amorphous InGaZnO<sub>4</sub> generated with a cooling rate of 270 K/ps, Zn atom (bonded to 5 O; 3.87 Å from the defect) at an O vacancy holding one H (charge +1; as H on metal; the missing O was bonded to 2 In and 1 Ga; nearest metals Ga at 1.9 Å, In at 2.1 Å, In at 2.5 Å, Ga at 3.5 Å and In at 3.5 Å)
functional: HSE06 on r2SCAN geometries
remark: such values missed their lab check; a learned potential made the glass
⁶⁷Zn C_Q: 25.6 MHz